According to DFT (PBEsol), Mo4VRu [P4/mmm, No. 123] has a ρλ perpendicular to the c-axis of 8.241 10⁻¹⁶ Ω m², a bulk resistivity × MFP, c direction of 16.30 10⁻¹⁶ Ω m², a Poisson's ratio ν_H in the Hill approximation of 0.327, a longitudinal sound velocity v_l (polycrystalline) of 6.372 km/s, an isotropic aggregate V_S of 3.230 km/s and a Debye temperature from elastic wave velocities of 440.4 K.

At the DFT (PBEsol) level, Y3GeTe2 [P-3m1] shows a ρλ perpendicular to the c-axis of 22.84 10⁻¹⁶ Ω m², a bulk resistivity × MFP, c direction of 22.49 10⁻¹⁶ Ω m², a Poisson's ratio ν_H in the Hill approximation of 0.254, a longitudinal sound velocity v_l (polycrystalline) of 4.404 km/s, an isotropic aggregate V_S of 2.529 km/s and a Debye temperature from elastic wave velocities of 278.5 K.

According to r²SCAN+D3(BJ), BaGaSi [P-6m2, No. 187] has a ρλ perpendicular to the c-axis of 17.76 10⁻¹⁶ Ω m² and a bulk resistivity × MFP, c direction of 51.64 10⁻¹⁶ Ω m².

At the DFT (PBEsol) level, CaScNi2As2 [P-3m1] shows a ρλ perpendicular to the c-axis of 13.33 10⁻¹⁶ Ω m², a bulk resistivity × MFP, c direction of 33.83 10⁻¹⁶ Ω m², a Poisson's ratio ν_H in the Hill approximation of 0.307, a longitudinal sound velocity v_l (polycrystalline) of 5.185 km/s, an isotropic aggregate V_S of 2.737 km/s and a Debye temperature from elastic wave velocities of 353.7 K.

According to DFT (r2SCAN), La2PdCu [P4/mmm] has a ρλ perpendicular to the c-axis of 10.87 10⁻¹⁶ Ω m² and a bulk resistivity × MFP, c direction of 12.73 10⁻¹⁶ Ω m².

At the DFT (r2SCAN) level, CaTaN2 [R-3m, No. 166] shows a ρλ perpendicular to the c-axis of 9.444 10⁻¹⁶ Ω m² and a bulk resistivity × MFP, c direction of 20.68 10⁻¹⁶ Ω m².

According to DFT (PBEsol), IrPdNi2Ge2 [P4mm] has a ρλ perpendicular to the c-axis of 15.91 10⁻¹⁶ Ω m², a bulk resistivity × MFP, c direction of 19.51 10⁻¹⁶ Ω m², a Poisson's ratio ν_H in the Hill approximation of 0.377, a longitudinal sound velocity v_l (polycrystalline) of 4.955 km/s, an isotropic aggregate V_S of 2.199 km/s and a Debye temperature from elastic wave velocities of 313.6 K.

At the DFT (PBEsol) level, OsPt2 [P-3m1, No. 164] shows a ρλ perpendicular to the c-axis of 4.563 10⁻¹⁶ Ω m² and a bulk resistivity × MFP, c direction of 6.074 10⁻¹⁶ Ω m².